Computed values

At the GGA-PBE level, L12 Pd₃Pt shows a volume of 15.3 Å³/atom.
According to GGA-PBEsol, TaV₂WO₈ [Cmm2] (remark: not the ground state) has a volume of 10.6 Å³/atom.
At the PBE+D2 level, antiperovskite Sr3SnO [Pm-3m] (-3% uniaxial strain along [110]) shows a volume of 25.5 Å³/atom.
At the LDA level, Sc₂InN₃ [P3̄m1] shows a volume of 11.3 Å³/atom.